Simulation summary

r2SCAN+rVV10 predicts that the reaction N-H* + Ti(OMe)4 → N-Ti(OMe)3* + MeOH (first ligand exchange) on β-Si3N4(0001) terminated with 6.0 NH2 and 6.0 NH groups per nm² (computational cell spanning 1.50 nm^2) has a new Ti-N bond length in the product of 1.89 angstrom.